Calculated properties

BaMoF6 [R-3m], (11-20) surface, 11.2 Å film | DFT (PBEsol) | work function: 5.0 eV
Ge7Si [P21/m], neutral Ge-site vacancy (site 2 of 7), Ge-rich environment, 64 atoms per supercell | hybrid DFT (HSE06) (remark: doubtful: it includes the strain energy of another functional's geometry) | formation energy: 3.1 eV
Sr2Cu2OSeF2 [P4mm] | DFT (PBEsol) | mean electron effective mass: 0.27 m_e
L12 VCo3, Hf at the vanadium position, 25% Hf-doped | r2SCAN+SOC | density of states within about 0.4 eV of the Fermi level: 0.920 states/eV per atom